N dangling bond bonded to two Si and one Ga, close to the interface of Si3N4 on polar GaN faces, 1.1 Å into the amorphous Si3N4 from interface 1, the Ga face, (0001), of GaN against Si3N4, total charge 0, reaction: N• + H2 → N-H + H; LC-ωPBE (remark: one path at one site in one model; the released atom ends up bonded, not free; an end point may not be fully relaxed; more than one step, with one saddle converged; the path dips below its end; the products have a lower arrangement; not checked against measurements); activation energy of the reverse reaction: 1.31 eV